{"formula": "AlN", "case": "As dopant on an Al site, charge -3, spin 1/2, about C1 symmetry, nucleus: Al with 4 N at 1.86 to 1.90 Å, 4.8 Å from the atom with the most spin", "xc": "HSE06 hybrid DFT", "remark": "this charge is never the stable one; the isotropic part lacks core polarization", "²⁷Al isotropic hyperfine coupling constant [MHz]": 16.7, "axial hyperfine coupling constant b of ²⁷Al with A∥ = a + 2b [MHz]": 1.43}
{"formula": "sapphire (Al2O3)", "case": "C dopant on an O site, charge +1, spin 1/2, about C1 symmetry, nucleus: Al with 5 O at 1.85 to 2.00 Å and 1 C at 2.06 Å, 2.06 Å from the atom with the most spin", "xc": "r²SCAN on HSE06 geometries", "remark": "this charge is never the stable one; the isotropic part lacks core polarization", "²⁷Al isotropic hyperfine coupling constant [MHz]": 43.7, "axial hyperfine coupling constant b of ²⁷Al with A∥ = a + 2b [MHz]": 7.15}